First-principles data

PtRu2Ti3 (P4/mmm, no. 123), (101) face, d_slab = 5.9 Å / r2SCAN / density of states within about 0.2 eV of the Fermi level: 0.746 states/eV per atom